DFT-PBE run on ZnSO4 in F-43m, at 6 GPa (remark: doubtful) finished: hole eff. mass (directional harmonic avg.) = 8.026 m₀
PBE+D3(BJ) run on B2NP in P-6m2, #187 finished: hole eff. mass (directional harmonic avg.) = 0.105 m₀
DFT-PBE run on Ba3CdSn4O12 in Pmm2, #25 finished: hole eff. mass (directional harmonic avg.) = 1.696 m₀
DFT-PBE run on MgGa2S2Se2 in C2, #5, +2.25% isotropic strain within the (001) plane finished: hole eff. mass (directional harmonic avg.) = 0.491 m₀, strain energy E_s = 5.746 meV/atom, half-trace of the in-plane stress tensor (compression negative) = 1.617 GPa
DFT-PBE run on Hf4SnGeSi2O16 in P-4m2, +1.5% biaxial strain in the (001) plane (remark: doubtful) finished: hole eff. mass (directional harmonic avg.) = 2.961 m₀
DFT-PBEsol run on HfSiC2 in P6_3mc, #186 finished: hole eff. mass (directional harmonic avg.) = 0.382 m₀
DFT-PBE run on Rb4Si2GeCS2 in Cm, +1.6% uniaxial strain along [100] (remark: doubtful: the result may have an error that comes from the set-up or the analysis) finished: hole eff. mass (directional harmonic avg.) = 2.498 m₀
DFT (r2SCAN) run on BiSbSe3, sheet (remark: doubtful) finished: hole eff. mass (directional harmonic avg.) = 1.089 m₀
PBE+D3(BJ) run on Si2GeO6 in C222, -2% biaxial strain in the (001) plane (remark: doubtful) finished: hole eff. mass (directional harmonic avg.) = 2.350 m₀
GLLB-SC run on ordered In0.5Ga0.5S, 2D sheet, in the unit cell of InGaSe2 (remark: doubtful) finished: hole eff. mass (directional harmonic avg.) = 2.451 m₀
DFT-PBEsol run on ordered Sc0.8In0.2N in Immm, #71, +2.4% axial strain along [001] at fixed cross-section finished: hole eff. mass (directional harmonic avg.) = 0.456 m₀, strain energy E_s = 7.534 meV/atom, uniaxial tensile stress (negative in compression) = 8.869 GPa
revPBE run on ordered In0.5Sc0.5N in P3m1, #156 (remark: doubtful) finished: hole eff. mass (directional harmonic avg.) = 0.547 m₀
MS2 run on manganese dibromide (MnBr2) in C2/m, #12 (remark: doubtful) finished: hole eff. mass (directional harmonic avg.) = 1.419 m₀
DFT (LDA) run on SnTeO4 in Cmmm, #65 finished: hole eff. mass (directional harmonic avg.) = 0.608 m₀
DFT-PBE run on alpha-cristobalite silicon dioxide in P4_12_12, #92 finished: hole eff. mass (directional harmonic avg.) = 1.964 m₀
PBEsol+D3(BJ) run on Ga5AlN6 in P3m1, #156, -1% isotropic strain within the (0001) plane finished: hole eff. mass (directional harmonic avg.) = 0.508 m₀
DFT-PBEsol run on YInGaN3 in Imm2, #44 (remark: doubtful) finished: hole eff. mass (directional harmonic avg.) = 0.704 m₀
DFT (LDA) run on ordered Mg0.375Zn0.625O in Pm, #6, +2% axial strain along [001] at fixed cross-section finished: hole eff. mass (directional harmonic avg.) = 0.710 m₀, strain energy E_s = 2.656 meV/atom, uniaxial tensile stress (negative in compression) = 4.025 GPa
DFT-PBE run on SnPbZr2O6 in Pmm2, +0.75% uniaxial strain along [010] finished: hole eff. mass (directional harmonic avg.) = 0.600 m₀, strain energy E_s = 0.338 meV/atom, uniaxial tensile stress (negative in compression) = 1.043 GPa
revPBE run on ordered Sn0.75Ge0.25O2 in Cmmm, #65, -3% uniaxial deformation along [001] finished: hole eff. mass (directional harmonic avg.) = 1.544 m₀, strain energy E_s = 11.03 meV/atom, uniaxial tensile stress (negative in compression) = -9.941 GPa
PBE+D3(BJ) run on SnCdO2 in P4mm, #99 finished: hole eff. mass (directional harmonic avg.) = 0.731 m₀
DFT (r2SCAN) run on ordered Mg0.4Zn0.6O in Cm, #8, +2.4% isotropic strain within the (001) plane finished: hole eff. mass (directional harmonic avg.) = 0.999 m₀, strain energy E_s = 6.052 meV/atom, half-trace of the in-plane stress tensor (compression negative) = 3.315 GPa
DFT (LDA) run on Mg3SeTe2 in P-6m2 finished: hole eff. mass (directional harmonic avg.) = 0.389 m₀
TASK run on cubic perovskite PbSnO3 in Pm-3m (remark: doubtful) finished: hole eff. mass (directional harmonic avg.) = 1.536 m₀
DFT-PBEsol run on rock-salt sodium bromide, -1.2% isotropic strain within the (001) plane finished: hole eff. mass (directional harmonic avg.) = 0.939 m₀, strain energy E_s = 1.291 meV/atom, half-trace of the in-plane stress tensor (compression negative) = -0.669 GPa
PBE+D3(BJ) run on ordered AlAs0.5Sb0.5 in R3m, #160 finished: hole eff. mass (directional harmonic avg.) = 0.201 m₀
DFT-PBEsol run on YIn2N3 in C2/c, #15, -1.5% isotropic strain within the (001) plane (remark: doubtful) finished: hole eff. mass (directional harmonic avg.) = 0.614 m₀
DFT-PBE run on HfSi2N4 in R3m, -1% biaxial strain in the (11-20) plane (remark: doubtful) finished: hole eff. mass (directional harmonic avg.) = 1.124 m₀
DFT-PBE run on LaInV2O8 in I-4m2, #119, in the unit cell of LaYV2O8 (remark: doubtful) finished: hole eff. mass (directional harmonic avg.) = 4.199 m₀
DFT (LDA) run on Ba3In2O6 in I4/mmm, #139 finished: hole eff. mass (directional harmonic avg.) = 0.989 m₀
PBE+D3 run on In2Ga2P3As in Pm finished: hole eff. mass (directional harmonic avg.) = 0.155 m₀
DFT-PBEsol run on ordered Ge0.1Si0.9 in I-4m2, #119, -0.8% uniaxial deformation along [100] finished: hole eff. mass (directional harmonic avg.) = 0.207 m₀, strain energy E_s = 0.654 meV/atom, uniaxial tensile stress (negative in compression) = -1.272 GPa